First-principles data

Task: estimate the RPBE result for the (010) surface of RaAc2Pd2Pt (space group Cmcm).
Answer: O adsorption energy (RPBE) -0.45 eV

Q: What does r2SCAN+rVV10 give for ottemannite Sn2S3 (space group Pnma)?
A: The E_f is -0.52 eV atom⁻¹.
Experiment gives it a formation enthalpy of -263.59 kJ/mol, or -0.54639 eV/atom (298 K).

Task: estimate the r2SCAN+rVV10 result for the (111) surface of Heusler YPd2Bi.
Answer: surface formation energy 1.22 J/m2

Q: What does r2SCAN+rVV10 give for Zr2ReCu (space group Fm-3m)?
A: The E_f is -0.22 eV atom⁻¹.

Q: What does r²SCAN give for maslovite (BiPtTe)?
A: The mean atomic volume is 25.3 A^3/atom.

Q: What does VASP (r2SCAN) give for InP doped with cadmium to a concentration of 1.2×10¹⁵ cm⁻³ at a strain of +0.4% (remark: the next with an even envelope)?
A: The energy difference between the ground state and the next level is 18.6 meV.

Task: estimate the DD-RSH-CAM with spin-orbit coupling result for MgBrCl (space group P-3m1).
Answer: computed bandgap 7.49 eV

Task: estimate the r2SCAN-D4 result for SiO2 in the Theta-1 (TON) structure with 0 CH2 groups at bridging sites.
Answer: bulk modulus of elasticity 20.8 GPa and binding energy of H2O 34.1 kJ mol⁻¹

Task: estimate the VASP (PBEsol with hybrid band edges) result for arsenic-doped GaSe (10^17.25 cm⁻³) codoped with oxygen (10^16 cm⁻³) and grown at T = 710 °C with anion share 1.
Answer: common logarithm of the number of holes per cubic centimeter 15.24, thermal ionisation energy of the acceptor 0.265 eV, log10 of the compensating charge density in cm⁻³ 16.43 and chemical potential excess over saturation -0.0975 eV

Q: What does r²SCAN give for Si: silicon with 3 B, 1 N and 1 H added, and 3 Si removed, in charge state −2, structure 12bf53?
A: The E − E_start is -2.01 eV.

Task: estimate the r²SCAN result for GdPtPb (space group P-62m).
Answer: density ρ 13.43 g/cm³, ΔE vs. competing phases -24 meV atom⁻¹, cohesive energy of the solid 5.11 eV atom⁻¹ and DOS at E_F 0.36 per eV per atom

Q: What does r²SCAN give for PaPt3Ge (space group I4mm)?
A: The E_f is -0.84 eV atom⁻¹.

Q: What does r²SCAN give for Cu2Zn2S3 (space group P-6m2)?
A: The density ρ is 4.33 g/cm³ and the cohesive energy of the solid is 3.35 eV atom⁻¹.

Task: estimate the r²SCAN result for HfO2: the (−111) surface of monoclinic HfO2 with 5 F and 1 H added, and 2 O removed, structure 73be28.
Answer: E − E_start -1.74 eV

Task: estimate the r2SCAN+rVV10 result for Li3TcO5 (space group P-1).
Answer: mean atomic volume 9.3 A^3/atom

Q: What does VASP (LDA) give for InAs with one Hg atom knocked off its site?
A: The threshold displacement energy is 6.45 eV, the minimum incident electron energy to displace an atom is 419 keV, the energy barrier to the displaced atom's return is 0.272 eV and the relaxation volume ΔV per pair is -14.5 Å^3.